Computed values

Sr2Ni2Si5Ge in Amm2, no. 38 (at 2 GPa) was studied in BEEF-vdW, where its volume equals 17 Å³ per atom.